Computed values

1. amorphous Ga-Zn mixed oxide with a molar Ga-to-Zn ratio of 1:2, O atom (bonded to 1 Ga and 2 Zn; 3.74 Å from the defect) at interstitial H (charge +1; as a hydroxyl; nearest metals Zn at 2.4 Å, Zn at 2.4 Å, Zn at 2.4 Å, Ga at 2.6 Å and Zn at 2.8 Å): r²SCAN (remark: such values missed their lab check; a learned potential made the glass; includes a lasting rearrangement of the glass) ¹⁷O NMR quadrupolar coupling parameter C_Q 5.12 MHz, asymmetry η_Q of the quadrupole coupling tensor 0.34
2. wurtzite aluminium nitride (P6_3mc, no. 186), Ti replacing Al (Ti_Al), charge 0, spin 1/2, about Cs symmetry, nucleus: Al with 4 N at 1.87 to 1.90 Å, 3.13 Å from the atom with the most spin, mean of 2 alike: r2SCAN on HSE06 geometries (remark: the isotropic part lacks core polarization) ²⁷Al Fermi contact coupling A_iso 12.3 MHz, ²⁷Al dipolar hyperfine coupling b (A_∥ = a_iso + 2b) 1.01 MHz
3. 6-cation-layer free-standing (10-10) slab of hexagonal wurtzite ZnO (P63mc), 2×1 cell, bare, doped with 1 Be for Zn per 34 Å² cell, dopants in the middle layers: PBEsol on r2SCAN+rVV10 geometries (remark: not checked against measurements) solution energy (taking up wurtzite BeO and giving off wurtzite ZnO) 0.456 eV per Be, unsigned change in vacuum-level step relative to the undoped film 0.06 eV
4. m-hafnium(IV) oxide, Nb replacing Hf neighboring a H interstitial (Nb_Hf–H_i), charge +1, spin 1/2, about C1 symmetry, nucleus: Nb with 7 O at 2.05 to 2.20 Å and 1 H at 2.33 Å, part of the defect and with the most spin: r2SCAN on HSE06 geometries (remark: transition-metal guests' couplings missed their lab check; much of the isotropic part may be the PAW potential's error; the PAW potential put a test molecule's isotropic part far off; the orbital term is left out, and may be large; in a test radical the isotropic part was over 25% off the all-electron value) A_iso(⁹³Nb) -283 MHz
5. clean titanium (0001) surface, reaction WCl5 → WCl4* + Cl* (dissociative adsorption), 1.19 nm² cell: rev-vdW-DF2//r2SCAN+rVV10 (remark: not checked against measurements; its electronic state is in doubt; r2SCAN+rVV10's magnetism here may be an artefact) E_rxn (product vs. separated reactants) -8.61 eV, best-site reaction energy, separated reactants to product (best of the sites found) -9.74 eV
6. N dangling bond (backed by three Si) with added F near the interface of Si3N4 on Si(111), 5.1 Å into the amorphous Si3N4 from interface 1: r²SCAN (remark: one site in one model; the site was built around H, so may be tight; a lower structure may be missing; not checked against measurements) E_B for F relative to F_i 5.2 Å into a-Si3N4 (E_F at Si VBM, E_B > 0 bound) -2.43 eV, F binding energy (positive if bound) relative to interstitial F 5.2 Å into amorphous Si3N4, Fermi level at mid-gap of Si -3.19 eV, binding energy of F referenced to interstitial F (5.2 Å into the amorphous Si3N4), Fermi energy at the CBM of Si, positive = bound -3.95 eV
7. zinc blende aluminium arsenide (F-43m, no. 216), interstitial In diffusion, path: the lowest for long-range travel, charge +1: r²SCAN (remark: a rival form or path lies close; not checked against measurements) ΔV_m (> 0 if the migration barrier rises under compression) -1.0 Å3, strain derivative of the migration barrier for biaxial strain in the (001) plane (tensile positive), minimum over orientations -6 meV/%, highest slope of migration energy vs. tensile biaxial strain in the (001) plane among hop orientations 27 meV/%, (∂E_m/∂ε)_min over orientations, uniaxial stress along [110], tension positive -30 meV/%, (∂E_m/∂ε)_max over orientations, uniaxial stress along [110], tension positive 44 meV/%
8. polar orthorhombic (Pca21) HfO2 with Y on 6.25% of the cation sites and compensating vacancies on 1.56% of the O sites, (111) film at -3% biaxial strain, one quasi-random Hf30Y2O63 cell, uniform polarization reversal with the polar and spacer layers swapping roles: r2SCAN+rVV10 mean distance moved by the anions relative to the cations 0.573 Å, average dynamical charge per anion along the switching path -1.96 e
9. InAl3P4 (P-43m), Co on Al's site, an ordered alloy: HSE (remark: less sure for a partly filled d or f shell; the host's gap may be too narrow; this method missed its lab check) E(1+/0) - E_VBM 0.12 eV, E_CBM - E(1+/0) 2.28 eV, E(0/1-) - E_VBM 0.38 eV, E_CBM - E(0/1-) 2.03 eV
10. W2C (P-31m), Nb migration by the vacancy mechanism, on W's site, paired with a vacancy of W: optB86b-vdW on r2SCAN geometries (remark: the same calculation in r2SCAN missed its lab check) diffusion activation energy at constant vacancy concentration 2.99 eV
11. a bilayer of PtSSe (S-Pt-Se from the bottom) on PtS2 in AbC CaB stacking, sites lettered from the bottom, anions in capitals, strained to a common lattice: HSE06-D3(BJ) on r2SCAN+rVV10 geometries (remark: not checked against measurements; sensitive to the layer spacing, which this method didn't relax) total energy relative to the AbC AbC-stacked bilayer 215.58 meV per unit cell
12. α-aluminum(III) oxide, C replacing Al neighboring Mg replacing Al (C_Al–Mg_Al), in its lowest form at each charge: DD-r2SCAN (remark: not checked against measurements) relaxation volume in charge state +1 with the Fermi level at the valence band maximum 6.4 Å3, relaxation volume in charge state +1 with the Fermi level at the conduction band minimum 14.4 Å3